Computed values

HSE06 gives a substitutional C impurity at the O site (C_O) in rock salt magnesia (charge 0, spin 1, about D3d symmetry, nucleus: Mg with 5 O at 2.04 to 2.14 Å and 1 C at 2.18 Å, 2.18 Å from the atom with the most spin, mean of 6 alike) (remark: the isotropic part lacks core polarization) an isotropic ²⁵Mg hyperfine coupling a of -4.09 MHz and an axial ²⁵Mg hyperfine coupling b (A∥ = a + 2b) of -1.02 MHz.